First-principles data

| Compound | Symmetry | System | Method | Remark | Result |
|---|---|---|---|---|---|
| gaseous Os(CO)3 | - | - | PBE0-D3(BJ) | - | energy of the triplet relative to the singlet 36.7 kJ/mol |
| cubic Lu₃SnC | Pm-3m | r2SCAN structure | HSE06 + Boltzmann transport with a constant mean free path | not checked against measurements | transverse orbital magnetoresistance Δρ/ρ (averaged over three axes, with field times mean free path at 100 T nm) 0.40 %; transverse orbital magnetoresistance Δρ/ρ (averaged over three axes, with field times mean free path at 1000 T nm) 17 %; longitudinal orbital magnetoresistance Δρ/ρ (averaged over three axes, with field times mean free path at 100 T nm) 0.061 %; longitudinal orbital magnetoresistance Δρ/ρ (averaged over three axes, with field times mean free path at 1000 T nm) 2.1 % |
| gas-phase dissociation THF → C4H7O (SMILES [CH]1CCCO1) + H | - | parent molecule: tetrahydrofuran | CCSD(T)//ωB97X-D3(BJ) | not checked against measurements | bond dissociation energy at 0 K 3.96 eV |
| an isolated pair of neutral F and Se atoms | - | lowest electronic state found, positive if the Se end is positive | scalar-relativistic r2SCAN | - | dipole moment (0.15 Å apart) -0.03 D; dipole moment (0.2 Å apart) -0.37 D; dipole moment (0.25 Å apart) -4.55 D; dipole moment (0.3 Å apart) -3.01 D; dipole moment (0.35 Å apart) -1.77 D; dipole moment (0.4 Å apart) -0.44 D |
| C | Fd-3m | recoiling C atom, bonded to 4 C, 184-atom cell at 0 K, kicked about 3° off [110], 37° from pointing at a bonded neighbour, on a line that passes 0.1 Å from the C atom 2.5 Å ahead, one trajectory after a recoil of 61.6 eV | HSE06 on r2SCAN geometries | not checked against measurements | potential energy over the perfect crystal's (at the trajectory's highest frame) 53.70 eV |
| interstitial H near the interface of SiO2 on Si(001) under 1.5% biaxial tension | - | 0.4 Å into the amorphous SiO2 from interface 1, bonded to 1 Si at charge +1, bonded to 1 H at charge -1 | HSE06 | one site in one model; shallow levels aren't counted; includes a wider rearrangement of the stack | stable charge across the gap of Si 1 e |
| H-covered Si(110) with one adatom bound to each topmost Si | - | etch step (*Si)(*SiH)2SiH + H2O(g) → (*SiH)2SiH(OH) + *SiH (H2O breaking the Si-Si back bond), 1.25 nm² cell | r2SCAN+rVV10 | - | length of the new Si-O bond in the product 1.66 Å; length of the new Si-H bond in the product 1.49 Å |
| Ir single atom on a free-standing 1H-WSe₂ monolayer with a single O-for-Se substitution in the top Se layer | - | at its deepest site | r2SCAN+rVV10 | - | height above the sheet's mid-plane 1.28 Å; Bader charge of Ir -0.12 e; Hirshfeld moment of Ir 0.32 μB; net spin moment 1 μB; shortest Ir-O distance 1.96 Å; shortest Ir-W distance 2.26 Å |
| gas-phase reaction SnH3(nPr) → SnH3 + nPr | - | - | CCSD(T)//PBE0-D3(BJ) | - | bond dissociation enthalpy at 298 K 275.6 kJ/mol |
| gas-phase reaction As(NCO)3 → As(NCO)2 + NCO | - | - | a collision-limit estimate on ωB97M-V//PBE0-D3(BJ) | not checked against measurements | log10 of an upper bound on the high-pressure rate constant in s⁻¹ (200 °C) -15.9; log10 of an upper bound on the high-pressure rate constant in s⁻¹ (300 °C) -9.9; log10 of an upper bound on the high-pressure rate constant in s⁻¹ (400 °C) -5.6 |
| gaseous Hf(NHSiH2NHSiH2(cyclo[CHCHCHCHCH]))(CH3O)3 | - | - | ωB97X-D3(BJ) | - | dipole moment 0.57 D |
| gaseous RuF(NH2) | - | name: amidofluororuthenium | ωB97X-D3(BJ) | - | Ru-F distance 1.904 Å; Ru-N distance 1.941 Å; F-Ru-N angle 180 degrees |
| gaseous GeH2 | - | name: germylene | ωB97M-V//ωB97X-D3(BJ) | - | Ge 4p share of the extra electron's orbital in the relaxed anion 100 %; root-mean-square radius of the extra electron's orbital in the relaxed anion 2.0 Å |
| H atom transfer from adsorbed CH₂C(CH₂)N to the Si-terminated TaSi₂(10-12) surface, leaving CH₂C(CH)N* | - | - | rev-vdW-DF2 | this method missed its lab check; the surface itself rearranges | activation barrier from the adsorbed reactant 0.91 eV |
| amorphous In-Ga-Zn oxide (In:Ga:Zn = 1:3:2) | - | O atom (bonded to 2 In and 1 Ga at 1.82 to 2.10 Å), defect-free, quenched sample 1 | LAK on r2SCAN geometries | such values missed their lab check; a learned potential made the glass | quadrupole coupling C_Q of ¹⁷O 4.89 MHz |
| Y-doped polar orthorhombic ZrO₂ (Pca2₁) with Y on 12.5% of cation sites and charge-compensating vacancies on 3.12% of O sites | - | stress-free, one quasi-random Zr28Y4O62 cell, single domain, axis 1 the long one and 3 along the polarization as counted from fluorite | HSE06 | not checked against measurements; a more distorted form of the stress-free polar phase is lower | elastic constant C44 73 GPa; elastic constant C55 64 GPa; elastic constant C66 97 GPa |